The reaction Ti* + WCl6(g) → [1 W in Ti's place, with 2 Cl adsorbed]* + TiCl4(g) at a top Ti atom (originally bonded to 5 O) on clean (101) surface of anatase TiO2 (1.55 nm² surface cell) was studied in rev-vdW-DF2//r2SCAN+rVV10 (remark: not checked against measurements), where its conversion reaction energy equals -1.29 eV.

Within ωB97M-V//r2SCAN+rVV10, the reaction Y* + GaCl3(g) → [1 Ga in Y's place]* + YCl3(g) at a top Y atom (originally bonded to 5 O) on bare bixbyite Y2O3(111) (1.94 nm² cell) (remark: not checked against measurements) is found to have a conversion reaction energy of 1.71 eV.